Computed values

MACE-MPA-0 (machine-learned potential) run on Hf2ZrWN4 (P3m1) (remark: without LO-TO splitting) finished: maximum zone-center phonon frequency (no LO-TO splitting) = 557 cm-1
HSE06 hybrid DFT run on cubic HfCo₂In (#225) (remark: doubtful; without LO-TO splitting) finished: maximum zone-center phonon frequency (no LO-TO splitting) = 199 cm-1
r2SCAN meta-GGA run on tetragonal SnGe₆Si (#82), +3% biaxial strain in (001), no Poisson relaxation (remark: without LO-TO splitting) finished: maximum zone-center phonon frequency (no LO-TO splitting) = 345 cm-1
SevenNet-l3i5 (machine-learned potential) run on trigonal SnPbSi (#156), lattice parameters set to SnGeSi values (remark: without LO-TO splitting) finished: maximum zone-center phonon frequency (no LO-TO splitting) = 526 cm-1
GGA-PBEsol run on Ba2TaO4 (I4/mmm), at 2 GPa (remark: without LO-TO splitting) finished: maximum zone-center phonon frequency (no LO-TO splitting) = 576 cm-1
DFT-LDA run on ZnGa2S2Te2 (C2) (remark: without LO-TO splitting) finished: maximum zone-center phonon frequency (no LO-TO splitting) = 330 cm-1
GGA-PBEsol run on KCd2InSe4 (I-42m), +1% biaxial strain in the (001) plane (remark: doubtful: it relaxed to a cell whose proportions differ from the given one's by over 8%; without LO-TO splitting) finished: maximum zone-center phonon frequency (no LO-TO splitting) = 213 cm-1
HSE12 run on hexagonal HfZr₂B₆ (#191) (remark: without LO-TO splitting) finished: maximum zone-center phonon frequency (no LO-TO splitting) = 822 cm-1